{"formula": "reaction SiBr* → Br* + Si* on Si-terminated ZrSi2(021) (axes c < a < b)", "xc": "rev-vdW-DF2", "silicon-bromine distance in the activated complex (bond being broken) [angstrom]": 2.69, "magnitude of the TS imaginary frequency with the slab atoms held fixed [cm-1]": 42, "net adsorbate charge at the transition state from Bader analysis [e]": -0.38, "E_ZPE(TS) − E_ZPE(IS) [eV]": -0.02}